At the transition-state theory on ωB97M-V//r²SCAN+rVV10 level, the reaction O-H* + Zr(NMe2)4 → O-Zr(NMe2)3* + HNMe2 (Zr(NMe2)4 = tetrakis(dimethylamido)zirconium) at a full inhibitor layer of bis(dimethylamino)dimethylsilane (bound by SiMe2(NMe2)2 + H* → SiC4H12N* + C2H7N; 2.1 per nm²) on a-SiO2 with a surface OH coverage of 4.1 per nm² (1.45 nm² supercell, gas pressure 10 Pa) (remark: not checked against measurements; one patch of a glass that a learned potential made; the slab has a lower form; with estimated vibrations) shows an Arrhenius activation energy of the reaction from the adsorbed state at 250 °C of 0.41 eV, a log10 of the surface reaction rate constant relative to the adsorbed state, k in s⁻¹, T = 250 °C of 6.0, a decadic logarithm of the reverse reaction rate constant, k in s⁻¹, at 250 °C of 1.7, a lg(k_des/s⁻¹) for gaseous product desorption, T = 250 °C of 12.8 and a base-10 logarithm of the reactive sticking coefficient, 250 °C of -6.2.
According to DFT (r2SCAN), an O atom (bonded to 4 In; 2.98 Å from the defect) at an O vacancy holding one H (charge +1; as H on metal; the missing O was bonded to 1 In and 2 Ga; nearest metals Ga at 2.1 Å, In at 2.3 Å, Ga at 2.7 Å, Ga at 3.3 Å and In at 3.5 Å) in amorphous indium-gallium oxide (3:1 In:Ga) (remark: such values missed their lab check; a learned potential made the glass) has a NQCC C_Q for ¹⁷O of 3.64 MHz and a quadrupolar asymmetry of 0.58.
At the PBEsol ΔSCF on r²SCAN+rVV10 geometries level, a surface Zn atom (bonded to 3 O, and to F of the adsorbate; 1.4 Å below the adsorbate-free surface's top heavy atom) beside reacted NF3 (split into FNO (with O from the slab, with no bond to the surface), F (on Ga and Zn) and F (on Ga)) on amorphous InGaZnO4 with 6.9 OH per nm² (coverage 0.86 per nm²) (remark: its lab check passed, but had no case like this; one small patch, and a learned potential made the glass; the surface is metastable, as it has a lower form; other products may be lower) shows a XPS chemical shift of Zn 2p3/2 from the substrate component of 0.72 eV.
At the DFT (r2SCAN) level, O interstitial near the SiO2/Si3N4 interface (z = 1.9 Å into a-SiO2 (z = 0 at interface 1), nearest bonded atoms 2 Si at q = +2 and 2 Si at q = -2) (remark: one site in one model; includes a wider rearrangement of the stack; the defect moves or rebonds away from this site; not converged with the cell's size; the same calculation in HSE06 missed its lab check) shows an ε(+1/0) − E_VBM, a-Si3N4 of 0.33 eV.
At the one-shot HSE06 on r²SCAN+rVV10 orbitals and geometries level, a free-standing (110) film of 8 cation layers cut from polar orthorhombic (Pca21) HfO2 (polar axis c, with 3 HF taken up on each face per 36 Å² cell) (remark: this method missed its lab check; sensitive to the arrangement of H; the k-mesh can miss a band edge) shows a bulk-referenced ionization potential (average of the two surfaces) of 8.65 eV.
At the r²SCAN + T-matrix and Boltzmann transport level, a Ni_i center in diamond (C) (neutral charge state) (remark: this method missed its lab check; rough, as it's largely extrapolated to long waves) shows a phononic thermal conductivity at 300 K with 1 × 10²¹ defects per cubic centimetre of 72.5 W/(m K).
At the ωB97X-D3(BJ) level, gaseous SnH2(NCMe)⁺ (doublet, cation of: (acetonitrile)dihydridotin) shows a Sn Hirshfeld charge of 0.65 e, a charge from Hirshfeld population analysis on each terminal H bound to the central Sn of -0.02 e, a Hirshfeld charge on the acetonitrile ligand of 0.39 e, a Hirshfeld ρs(Sn) of 0.76, an integrated spin density per monoatomic H ligand of the central Sn (Hirshfeld partitioning) of 0.1 and a Hirshfeld spin population on the acetonitrile ligand of 0.04.
At the r²SCAN+rVV10 level, Pca2₁ Hf0.5Zr0.5O2 with 12.5% Gd on cation sites, compensated by vacancies on 3.12% of O sites (zero stress, one Hf14Zr14Gd4O62 special quasirandom structure (SQS)) shows a Gd effective coordination number of 6.8, an average length of bonds to Gd of 2.319 Å, a Hf effective coordination number of 6.5, an average length of bonds to Hf of 2.122 Å, a Zr effective coordination number of 6.6 and an average length of bonds to Zr of 2.143 Å.
At the harmonic transition-state theory on RPBE//rev-vdW-DF2 level, the surface reaction H2O_ads → OH_ads + H_ads on Ir(111) with 9.7 × 10¹⁴ cm⁻² of preadsorbed O (in-plane cell area 1.03 nm²) (remark: the layer rearranges into a higher form than its reference, and a lower one may exist; the search may have missed a lower arrangement of the layer) shows a log10 of the backward rate constant in site⁻¹ s⁻¹ at 300 °C and unit coverages of 10.2 and a common logarithm of the reaction probability per surface collision from the gas phase at 300 °C, layer blocking not included of -16.3.
According to rev-vdW-DF2//r²SCAN+rVV10, TMA on Si(110) terminated by one H per top-layer Si atom (coverage 0.80 × 10¹⁴ cm⁻², molecular state) (remark: not checked against measurements) has an adsorption energy referenced to half a gas-phase Al2Me6 dimer of 0.00 eV.
According to hybrid DFT (HSE06), La on Zr's site in HfZrO4 (Pc) (polar orthorhombic phase, Hf and Zr in alternate (001) planes, charge 0, spin 1/2, about C1 symmetry, nucleus: Hf with 7 O at 2.01 to 2.34 Å, 2.08 Å from the atom with the most spin) (remark: a lower, rearranged state exists; the isotropic part lacks core polarization) has a ¹⁷⁷Hf isotropic hyperfine parameter a_iso of -24.7 MHz and a ¹⁷⁷Hf anisotropic hyperfine parameter b (A∥ = a + 2b) of -1.01 MHz.
At the r²SCAN ΔSCF on r²SCAN+rVV10 geometries level, a P atom (bonded to 3 H, and to Co of the surface) of intact adsorbed PH3 on Si-terminated bare CoSi2(111) surface (outermost trilayer Si-Co-Si) (coverage 0.91 × 10¹⁴ cm⁻²) (remark: its lab check passed, but had no case like this) shows a BE(P 2p3/2) relative to the Fermi edge with single-line experimental calibration of 130.74 eV.